Crystal	Case	Method	Remark	Result
amorphous In2O3	O atom (neighbours In at 2.07 Å (which has 5 O), In at 2.14 Å (5 O), In at 2.16 Å (6 O)), defect-free, quenched sample 7, 1 eV broadening, energy scale calibrated to ZnO's measured peak	r2SCAN with a full core hole	such values missed their lab check; a learned potential made the glass	onset of the O K-edge absorption (where the cross-section reaches 0.25 Mb) 531.28 eV; centroid of the O K-edge absorption (over 528 to 548 eV) 538.11 eV; peak energy of the O K-edge absorption (1st of 3 peaks) 533.1 eV; peak energy of the O K-edge absorption (2nd of 3 peaks) 535.1 eV; peak energy of the O K-edge absorption (3rd of 3 peaks) 543.2 eV
the reaction (CH3)2NNH2* → N(CH3)2* + NH2* on Mo(110) precovered with 2.3 acac per nm²	1.75 nm² cell, acac: acetylacetonate	harmonic transition-state theory on r2SCAN+rVV10//rev-vdW-DF2	the same calculation in rev-vdW-DF2 missed its lab check on clean surfaces' barriers; the layer has a lower arrangement that the search missed; any barrier to entering the layer is left out; may be too fast, as any rise to the separated fragments isn't counted	log10 of the reaction probability per collision from the gas (300 °C, if the layer doesn't block it) 0.0